{"formula": "amorphous HfAl2O5", "case": "reaction Hf-O + HF → Hf-F + H-O of one molecule with one Hf-O bond, at one 2.23 Å bond picked as typical, with the attacked Hf bonded to 5 O, and the leaving O to 1 Al and 2 Hf at angles of 100° and 140° to the bond, in the product", "xc": "r2SCAN+rVV10", "remark": "a learned potential made the glass; other bonds change too; the molecule falls apart with no barrier", "leaving-group distance d(Hf–O_lg) at the attacked Hf [Å]": 3.56, "Hf–F distance (attacked atom to the molecule's F) [Å]": 1.96, "F(molecule)–H(transferred) distance [Å]": 1.43, "d(O_leaving–H_transferred) [Å]": 1.00}
{"formula": "amorphous phase of HfO2", "case": "reaction Hf-O + NH3 → Hf-NH2 + H-O of one molecule with one Hf-O bond, reactant complex, one representative bond of original length 2.04 Å between the attacked Hf (bound to 6 O) and the leaving O (bound to 3 Hf, at 103° and 140° to the bond)", "xc": "r2SCAN+rVV10", "remark": "a learned potential made the glass; other bonds change too", "leaving-group distance d(Hf–O_lg) at the attacked Hf [Å]": 2.05, "Hf–N distance (attacked atom to the molecule's N) [Å]": 4.02, "N(molecule)–H(transferred) distance [Å]": 1.08, "d(O_leaving–H_transferred) [Å]": 3.24}
{"formula": "amorphous phase of HfSiO4", "case": "reaction Hf-O + NH3 → Hf-NH2 + H-O of one molecule with one Hf-O bond, one site picked for a low TS, d(Hf–O) = 1.93 Å, CN(attacked Hf) = 6 O, CN(leaving O) = 2 Hf, θ(Hf–O–Hf) = 144°, pre-reactive complex", "xc": "r2SCAN+rVV10", "remark": "a learned potential made the glass; other bonds change too", "leaving-group distance d(Hf–O_lg) at the attacked Hf [Å]": 1.95, "Hf–N distance (attacked atom to the molecule's N) [Å]": 3.05, "N(molecule)–H(transferred) distance [Å]": 1.04, "d(O_leaving–H_transferred) [Å]": 1.66}
{"formula": "amorphous phase of Hf2Si2O5N2", "case": "reaction Hf-O + HF → Hf-F + H-O of one molecule with one Hf-O bond, at one 2.04 Å bond picked for a low transition state, with the attacked Hf bonded to 2 N and 3 O, and the leaving O to 3 Hf at angles of 100° and 143° to the bond, in the product", "xc": "r2SCAN+rVV10", "remark": "a learned potential made the glass; the attacked bond doesn't fully break", "leaving-group distance d(Hf–O_lg) at the attacked Hf [Å]": 2.25, "Hf–F distance (attacked atom to the molecule's F) [Å]": 1.99, "F(molecule)–H(transferred) distance [Å]": 2.01, "d(O_leaving–H_transferred) [Å]": 0.98}